Simulation summary

RPBE//rev-vdW-DF2 gives the reaction Ru(CH3)Cp(CO)2(g) + 3 HCHO(g) → Ru(s) + 3 C2H2(g) + 5 CO(g) + 4 H2(g) (remark: this method missed its lab check, putting depositions too far uphill) an electronic energy change of the reaction, ΔE of 8.86 eV, a reaction free energy at 200 °C with each gas at 1 bar of 2.41 eV, a reaction free energy at 300 °C with each gas at 1 bar of 1.29 eV and a reaction free energy at 400 °C with each gas at 1 bar of 0.16 eV. rev-vdW-DF2 predicts that the reaction Rh(hfac)(CO)2(g) + 11/2 H2(g) → Rh(s) + CF3CHO(g) + 3 CO(g) + 2 CH4(g) + 3 HF(g) (hfac: hexafluoroacetylacetonate) (remark: this method missed its lab check, putting depositions too far uphill) has an electronic energy change of the reaction, ΔE of -1.04 eV, a reaction free energy at 200 °C with each gas at 1 bar of -2.96 eV, a reaction free energy at 300 °C with each gas at 1 bar of -3.47 eV and a reaction free energy at 400 °C with each gas at 1 bar of -3.96 eV. r2SCAN+rVV10//rev-vdW-DF2 predicts that the reaction Mo(CH2CHCHCH2)3(g) + 8 O3(g) → Mo(s) + 12 CO2(g) + 9 H2(g) (remark: this method missed its lab check, putting depositions too far uphill) has an electronic energy change of the reaction, ΔE of -61.63 eV, a reaction free energy at 200 °C with each gas at 1 bar of -70.11 eV, a reaction free energy at 300 °C with each gas at 1 bar of -71.63 eV and a reaction free energy at 400 °C with each gas at 1 bar of -73.16 eV.